Calculated properties

PET-MAD-S 1.6+D3(BJ) (machine-learned potential) predicts that LiTiPdAl (F-43m, cubic) has a longitudinal speed of sound in a polycrystal of 6.099 km/s, a transverse speed of sound in a polycrystal of 3.436 km/s and an elastic Debye temperature of 470.6 K.
optPBE-vdW gives NaAuBaTeSe (P2, monoclinic) a longitudinal speed of sound in a polycrystal of 2.569 km/s, a transverse speed of sound in a polycrystal of 1.222 km/s and an elastic Debye temperature of 126.9 K.
DFT-PBEsol predicts that CsCoS2 (Immm) has a longitudinal speed of sound in a polycrystal of 2.902 km/s, a transverse speed of sound in a polycrystal of 1.436 km/s and an elastic Debye temperature of 162.5 K.
DFT-PBEsol predicts that ScZr2N3 (Immm, orthorhombic) has a longitudinal speed of sound in a polycrystal of 8.651 km/s, a transverse speed of sound in a polycrystal of 5.178 km/s and an elastic Debye temperature of 754.4 K.
DFT-PBEsol gives TaNbTe2 (P-62m) a longitudinal speed of sound in a polycrystal of 4.659 km/s, a transverse speed of sound in a polycrystal of 2.545 km/s and an elastic Debye temperature of 306.7 K.
DFT-PBEsol predicts that Mg3Mo2WRh6 (Cmmm, orthorhombic) has a longitudinal speed of sound in a polycrystal of 5.533 km/s, a transverse speed of sound in a polycrystal of 3.136 km/s and an elastic Debye temperature of 425.1 K.
SevenNet-0 (machine-learned potential) gives Ca3InO (Pm-3m) a longitudinal speed of sound in a polycrystal of 5.039 km/s, a transverse speed of sound in a polycrystal of 2.890 km/s and an elastic Debye temperature of 335.7 K.
EAM (force field) predicts that PtAl7 (Fm-3m, cubic) has a longitudinal speed of sound in a polycrystal of 5.616 km/s, a transverse speed of sound in a polycrystal of 2.922 km/s and an elastic Debye temperature of 388.7 K.
DFT-PBEsol predicts that ordered Sn0.1Si0.7Ge0.2 (Cm, monoclinic) has a longitudinal speed of sound in a polycrystal of 6.580 km/s, a transverse speed of sound in a polycrystal of 3.901 km/s and an elastic Debye temperature of 460.8 K.
DFT-PBEsol predicts that MgCoO2 (P4/mmm, tetragonal) (remark: not the ground state) has a longitudinal speed of sound in a polycrystal of 7.059 km/s, a transverse speed of sound in a polycrystal of 3.747 km/s and an elastic Debye temperature of 598.5 K.
DFT-PBEsol predicts that Mg2HgPb (Fm-3m, cubic) has a longitudinal speed of sound in a polycrystal of 2.916 km/s, a transverse speed of sound in a polycrystal of 1.410 km/s and an elastic Debye temperature of 166.6 K.
DFT-HSE06 predicts that Sr2Ru4Ge2AsP (Amm2, orthorhombic) has a longitudinal speed of sound in a polycrystal of 4.913 km/s, a transverse speed of sound in a polycrystal of 3.056 km/s and an elastic Debye temperature of 378.3 K.